{"formula": "tetragonal LaCo2Ge2", "sg": "I4/mmm, no. 139", "xc": "r²SCAN", "net spin moment [μ_B/atom]": 0.00}
{"formula": "PbSO3", "sg": "P21/m", "xc": "r²SCAN", "net spin moment [μ_B/atom]": 0.00}
{"formula": "monoclinic MoO3·H2O", "sg": "Cm, no. 8", "xc": "r2SCAN+rVV10", "net spin moment [μ_B/atom]": 0.00}
{"formula": "rock-salt YSb", "xc": "r2SCAN+rVV10", "net spin moment [μ_B/atom]": 0.00}
{"formula": "rhombohedral SrSn2As2", "sg": "R-3m, no. 166", "xc": "HSE06", "net spin moment [μ_B/atom]": 0.00}
{"formula": "triclinic Sn(SO4)Br2", "sg": "P-1, no. 2", "xc": "r2SCAN+rVV10", "net spin moment [μ_B/atom]": 0.00}
{"formula": "cubic Na2RhGaH6", "sg": "Fm-3m, no. 225", "xc": "r²SCAN", "net spin moment [μ_B/atom]": 0.00}
{"formula": "monoclinic Tl2NiMnO6", "sg": "P2_1/c, no. 14", "xc": "r2SCAN+U", "net spin moment [μ_B/atom]": 0.50}